DFT results

[r2SCAN+rVV10] a single Co adatom on two layers of pseudomorphic Ir on Ru(0001) (remark: not checked against measurements; the added element's arrangement is assumed): activation energy for adatom hopping along the easiest direction = 0.190 eV
[GGA-PBEsol] isolated Sn adatom on single-layer MoTe2 (remark: the same calculation in r2SCAN+rVV10 missed its lab check on barriers; the search for paths was incomplete; a saddle lies slightly off the traced path; assumes that the spin changes freely along the path; functionals disagree on its spin): activation energy for adatom hopping along the easiest direction = 0.030 eV
[r2SCAN+rVV10] a single Al adatom on Ta(110) under 1.5% of biaxial tension (remark: not checked against measurements): activation energy for adatom hopping along the easiest direction = 0.472 eV
[GGA-PBEsol] isolated Ru adatom on Pt(111) under 1.5% biaxial compressive strain (remark: not checked against measurements): activation energy for adatom hopping along the easiest direction = 0.222 eV
[r2SCAN+rVV10] a single Si adatom on Mo(211) (remark: this method missed its lab check on barriers; the slab's magnetism may be an artefact): activation energy for adatom hopping along the easiest direction = 0.614 eV, adatom migration barrier for hopping in the second most favourable direction = 1.968 eV, adatom–surface atom exchange barrier, Eex = 1.770 eV
[rev-vdW-DF2] single Mg adatom on Si(100)-(2×1), with one OH and one H on each dimer, and every OH on the same side of the row (remark: the same calculation in r2SCAN+rVV10 missed its lab check on barriers; the adatom is only metastable, as it can react with the surface; the search for paths was incomplete; a saddle lies slightly off the traced path): activation energy for adatom hopping along the easiest direction = 0.459 eV, adatom migration barrier for hopping in the second most favourable direction = 0.561 eV
[r2SCAN+rVV10] isolated Au adatom on Nb(110) (remark: this method missed its lab check on barriers): activation energy for adatom hopping along the easiest direction = 0.354 eV
[HSE06//r2SCAN+rVV10] isolated C adatom on single-layer MoSe2 (remark: the same calculation in r2SCAN+rVV10 missed its lab check on barriers; the adatom is metastable, as it's lower once it enters or rearranges the surface; it may sink or react before it hops): activation energy for adatom hopping along the easiest direction = 2.309 eV
[GGA-PBEsol] a single Al adatom on Rh(100) (remark: the same calculation in r2SCAN+rVV10 missed its lab check on barriers): activation energy for adatom hopping along the easiest direction = 1.006 eV, adatom–surface atom exchange barrier, Eex = 1.448 eV
[RPBE] isolated S adatom on Re(0001) (remark: the same calculation in r2SCAN+rVV10 missed its lab check on barriers): activation energy for adatom hopping along the easiest direction = 0.487 eV
[RPBE] isolated Cu adatom on Ag(111) under 3% biaxial compressive strain (remark: not checked against measurements): activation energy for adatom hopping along the easiest direction = 0.055 eV
[r2SCAN+rVV10] a single H adatom on bare InAs(110) (remark: this method missed its lab check on barriers; the search for paths was incomplete): activation energy for adatom hopping along the easiest direction = 0.951 eV